Compound, Symmetry, Functional, Mean atomic volume [Å3/atom]
Ta₂Te, C2/m, r²SCAN, 20.6